Simulation summary

| compound | space group | system | functional | remark | result |
|---|---|---|---|---|---|
| orthorhombic perovskite BiInO₃ | Pna2₁, orthorhombic | +0.5% biaxial strain in the (010) plane | rev-vdW-DF2 | - | calculated minimum vertical band gap 3.152 eV |
| In₂BP₃ | I-4m2, tetragonal | -1.2% biaxial strain in the (001) plane | PET-OMAD-S (machine-learned potential) | - | mean κ_lat (T = 300 K) 13.97 W/(m K); phonon thermal conductivity perpendicular to the c-axis at 300 K 16.70 W/(m K); isotopically pure lattice thermal conductivity κ_pure at 300 K, averaged over x, y and z 14.08 W/(m K) |
| GaAlN2 | Pmmn | -3% biaxial strain in the (100) plane, other dimensions held | r²SCAN | - | ΔE vs. the undeformed cell 37.26 meV/atom; mean in-plane stress (negative in compression) -23.71 GPa |
| NbPt₄ | I4/m, tetragonal | - | LAK | - | electronic density of states near the Fermi level (within about 0.2 eV) 0.948 states/eV per atom |
| InAl₂N₃ | I-4m2, tetragonal | -0.5% biaxial strain in the (001) plane | r²SCAN+rVV10 | - | calculated VBM–CBM gap 2.19 eV |
| CdHgS2 | I-42d | +1.5% biaxial strain in the (100) plane, other dimensions held | SevenNet-0+D3(BJ) (machine-learned potential) | without LO-TO splitting | maximum zone-center phonon frequency (no LO-TO splitting) 266 cm-1 |
| SrLaO₄ | Cm, monoclinic | - | r²SCAN | - | lowest zone-center optical phonon frequency (negative if imaginary) 98.36 cm-1 |
| WMo2Ta | P4/mmm | on the lattice of WMo2Cr | PBEsol+SOC | - | calculated VBM–CBM gap 0.00 eV |